DFT results

Compound	Space group	System	measured	Functional	Result
Au4BSi	C2/m	-	-	r²SCAN	mean distance between the gold site and the 10 closest atoms 2.848 Å
Cu2InO4	I41/a	-	-	MACE-MPA-0 (machine-learned potential)	volume per atom 11 Å³ per atom
As4Te5	P2_1/m, #11	-	-	HSE12s	calculated direct band gap 1.503 eV
MgCd2HgTe4	P3m1	-	-	LDA	hole effective mass (harmonic mean over directions) 0.130 m_e
Ti4CoNi3	Fmm2, #42	with the lattice vectors of Mn4CoNi3	-	PBEsol	near-Fermi-level density of states (DOS, window half-width ≈ 0.4 eV) 0.856 states/eV per atom
MgAl2SnO6	P-3m1, #164	at 1.5 GPa	-	r2SCANh	calculated direct band gap 1.560 eV; median photon energy hν for optical transitions 12.17 eV
KAlSiO4	I-4, #82	(001) biaxial strain, ε∥ = -1.5%, ε⊥ = 0	unstrained KAlSiO4 (kalsilite, P63): refractive index 1.54 (at 589 nm, single listed value)	r²SCAN	energy at which optical absorption first reaches 10 per micrometre 7.445 eV; power reflection coefficient at 589 nm 4.364 %; refractive index at 589 nm 1.528; Im(ñ) at 589 nm 0.000; refractive index at 193 nm 1.706; Im(ñ) at 193 nm 0.003
C10H10Br4N2Pt	C2/m	-	-	r2SCAN+D3(BJ)	me* 2.94 m_e